DFT results

CoNiSi4 (space group P4/mmm), dilute B-on-Si substitution by r²SCAN (remark: with a chemical potential of -0.32 eV for the replaced atom) => solution enthalpy referenced to the pure solute element 1.57 eV
L12 Ni3Si, Mg at infinite dilution by r²SCAN (remark: it replaces Si; with a chemical potential of -1.75 eV for the replaced atom) => solution enthalpy referenced to the pure solute element -0.07 eV
dhcp La (space group P63/mmc), dilute Mg solute by r²SCAN (remark: it replaces La) => solution enthalpy referenced to the pure solute element -0.15 eV, heat of solution ΔH_sol at the solubility limit 0.17 eV, solute relaxation volume -17.2 Å³ per solute atom
Nb5Ge3 (space group I4/mcm), Ni at infinite dilution by r²SCAN (remark: it replaces Ge; with a chemical potential of -1.01 eV for the replaced atom) => solution enthalpy referenced to the pure solute element -0.61 eV